B20 iron monosilicide, ε_biax = +1.6% in the (001) plane, all other strains zero / GGA-PBEsol / elastic strain energy: 8.994 meV atom⁻¹ / direction-averaged in-plane stress σip (positive for tension): 8.268 GPa
NaLiTaNbO6 [R3], +3.6% biaxial strain in the (0001) plane, other dimensions held / GGA-PBE / elastic strain energy: 17.53 meV atom⁻¹ / direction-averaged in-plane stress σip (positive for tension): 6.250 GPa
antiferroelectric orthorhombic lead hafnate, +1% [010] uniaxial strain, lateral dimensions fixed / CHGNet 0.3.0 (machine-learned potential) / elastic strain energy: 0.936 meV atom⁻¹ / uniaxial stress σ (positive in tension): 2.124 GPa
Fe3Li3Se4 [Cm], -4.5% biaxial strain in the (001) plane / SevenNet-l3i5 (machine-learned potential) (remark: doubtful: it relaxed to a cell whose proportions differ from the given one's by over 8%) / elastic strain energy: 16.20 meV atom⁻¹ / direction-averaged in-plane stress σip (positive for tension): -2.823 GPa
PtNiAl2 [P21], -1.6% biaxial strain in the (010) plane / MACE-MPA-0 (machine-learned potential) / elastic strain energy: 6.432 meV atom⁻¹ / direction-averaged in-plane stress σip (positive for tension): -4.820 GPa
Hf3Co2Si3 [Cmcm, #63], ε_biax = +2% in the (001) plane, all other strains zero / PET-MAD-S 1.6 (machine-learned potential) / elastic strain energy: 13.27 meV atom⁻¹ / direction-averaged in-plane stress σip (positive for tension): 6.850 GPa
ordered SnS0.75Se1.25 [Cm, #8], under biaxial strain of -1% in the (100) plane / DFT-LDA / elastic strain energy: 1.970 meV atom⁻¹ / direction-averaged in-plane stress σip (positive for tension): -1.357 GPa
ordered W0.5Mo0.5S1.5Se0.5 [P3m1, #156], under biaxial strain of -0.75% in the (0001) plane / PET-OMAD-S+D3(BJ) (machine-learned potential) / elastic strain energy: 1.862 meV atom⁻¹ / direction-averaged in-plane stress σip (positive for tension): -2.335 GPa
brookite TiO2 [Pbca], -2% uniaxial strain along [001] / Buckingham (force field) / elastic strain energy: 2.775 meV atom⁻¹ / uniaxial stress σ (positive in tension): -4.237 GPa
LuTiO3Cl [C2/m], +1.6% biaxial strain in the (010) plane / PET-MAD-S 1.6 (machine-learned potential) / elastic strain energy: 3.415 meV atom⁻¹ / direction-averaged in-plane stress σip (positive for tension): 2.318 GPa
NbSiC2 [P3m1, #156], uniaxial strain ∥ [1-100]: +1.5% / CHGNet 0.3.0 (machine-learned potential) / elastic strain energy: 0.884 meV atom⁻¹ / uniaxial stress σ (positive in tension): 2.255 GPa
ordered In0.5Ga0.5P0.5As0.5 [Pmm2, #25], under biaxial strain of +1% in the (100) plane / GGA-PBE / elastic strain energy: 1.751 meV atom⁻¹ / direction-averaged in-plane stress σip (positive for tension): 1.159 GPa
aluminum diboride [P6/mmm, #191], under biaxial strain of +2.25% in the (10-10) plane / WC / elastic strain energy: 12.04 meV atom⁻¹ / direction-averaged in-plane stress σip (positive for tension): 9.430 GPa
titanium orthosilicate [C2, #5], uniaxial strain ∥ [001]: +3% / revPBE / elastic strain energy: 3.149 meV atom⁻¹ / uniaxial stress σ (positive in tension): 0.923 GPa
GaAlN2 [P3m1], -3% biaxial strain in the (0001) plane / PET-MAD-S 1.6 (machine-learned potential) / elastic strain energy: 28.94 meV atom⁻¹ / direction-averaged in-plane stress σip (positive for tension): -14.95 GPa
ordered Ba0.5Sr0.5HfO3 [P4/mmm, #123], uniaxial strain ∥ [110]: -2.4% / PET-OMat-S (machine-learned potential) / elastic strain energy: 4.046 meV atom⁻¹ / uniaxial stress σ (positive in tension): -5.278 GPa